DFT results

Formula & Symmetry & Case & Theory & Remark & Result \\
\hline
YMg₂Ni₉(0001) slab & R3̄m & outermost layer half a plane of Ni, subsurface Mg & r2SCAN meta-GGA & - & workfunction 3.51 eV \\
Ge₃S₂Cl₂ & C2/m & - & r²SCAN+rVV10 & - & monolayer thickness excluding van der Waals radii 3.39 Å; d_interlayer (bulk) 5.67 Å; shortest distance between atoms in adjacent layers 3.17 Å \\
Sr₂GaSbO₆ & I4/m & Ga monovacancy, at the chemical potential limit most favorable to the defect & r²SCAN with HSE06 band edges & - & formation energy for EF in the middle of the band gap 4.55 eV \\
MgCdSi₂P₄ & I4̄ & As replacing Si, 2d site at (0, 0.5, 0.75), at the chemical potential limit giving the lowest defect formation energy & r²SCAN with HSE06 band edges & - & defect formation energy at the valence band maximum (q = +1) 0.04 eV; defect formation energy at the valence band maximum (q = 0) 1.65 eV; defect formation energy at the valence band maximum (q = -1) 3.64 eV \\
MgCdSi2As4 & I-4 & (110) surface, ending in As over MgSi, from the bulk band edges & HSE06 hybrid DFT & - & IP 5.41 eV \\
zinc gallium sulfide & P4̄2m & antisite S on the Zn sublattice, at the chemical potential limit most favorable to the defect & r²SCAN with HSE06 band edges & further charges may be stable & defect formation energy at the valence band maximum (q = +4) 1.03 eV; defect formation energy at the valence band maximum (q = +3) 0.48 eV; defect formation energy at the valence band maximum (q = +1) 0.95 eV; defect formation energy at the valence band maximum (q = 0) 1.84 eV; defect formation energy at the valence band maximum (q = -1) 4.12 eV; defect formation energy at the valence band maximum (q = -2) 6.32 eV \\
MgGa2SiN4 & I-42m & Mg vacancy & r²SCAN with HSE06 band edges & further charges may be stable & (+1/0) level relative to the valence band maximum 1.05 eV; (+1/0) level's depth below the conduction band minimum 3.14 eV; (-1/-2) level relative to the valence band maximum 2.08 eV; (-1/-2) level's depth below the conduction band minimum 2.12 eV \\
Ca₂Pd₂Ge(111) slab & Fdd2 & outermost layer CaPd, subsurface Ca & r2SCAN meta-GGA & - & workfunction 2.96 eV \\
SrMg₅P₄(0001) slab & P3̄m1 & outermost layer half a plane of Mg, subsurface P, from the bulk band edges & r2SCAN meta-GGA & - & IP 3.94 eV \\
MgSnAsP & I2₁2₁2₁ & P monovacancy, at the chemical potential limit most favorable to the defect & r²SCAN+rVV10 with HSE06 band edges & - & defect formation energy at the valence band maximum (q = +1) 1.23 eV; defect formation energy at the valence band maximum (q = 0) 1.89 eV; defect formation energy at the valence band maximum (q = -1) 2.77 eV; defect formation energy at the valence band maximum (q = -2) 4.98 eV \\
Ga₄SnSb₂Se & I4̄2m & Sn monovacancy, at the chemical potential limit most favorable to the defect & r²SCAN+rVV10 with HSE06 band edges & - & formation energy for EF in the middle of the band gap 1.86 eV \\
LaPtGe(112) slab & I4₁md & outermost layer Ge, subsurface La & r2SCAN meta-GGA & - & workfunction 3.80 eV \\